Computed values

Compound	Symmetry	Case	Functional	Remark	Result
Rh3Pd	P4/mmm	-	r2SCAN+SOC	-	density of states within about 0.4 eV of the Fermi level 1.421 states/eV per atom
Y2Ir4RhB4	Fmmm	C substituting for B, 8.33% C	DFT-r2SCAN	doubtful: the average over energy may be far from the value at the Fermi level itself, and can even change the other way	density of states within about 0.4 eV of the Fermi level 0.274 states/eV per atom
TaV$_{2}$Si$_{6}$	C222	neutral Ta-site vacancy, simulation box of 36 atoms	MVS	-	density of states within about 0.4 eV of the Fermi level 0.348 states/eV per atom
Pt5Cu2Ga	Pbam	Ag substituting for Cu, 1 in 8	HSE12s	-	density of states within about 0.4 eV of the Fermi level 0.394 states/eV per atom
Sn5Ge9	Imm2	-	r2SCAN+rVV10	-	density of states within about 0.4 eV of the Fermi level 0.069 states/eV per atom
Yb$_{3}$InC	Pm$\bar{3}$m	Si dopant on a C site, 1 out of 7	DFT-PBEsol	-	density of states within about 0.4 eV of the Fermi level 5.477 states/eV per atom
NbIr	P4/mmm	Bi dopant on a Nb site, 1 out of 16	r2SCAN+rVV10	-	density of states within about 0.4 eV of the Fermi level 0.719 states/eV per atom
ordered Sr$_{0.375}$Ca$_{0.625}$	Cmmm	-	DFT-HSE06	-	density of states within about 0.4 eV of the Fermi level 0.928 states/eV per atom; shear modulus (Hill average) 8.44 GPa; Young's modulus (Hill average) 21.22 GPa; Poisson's ratio (Hill average) 0.257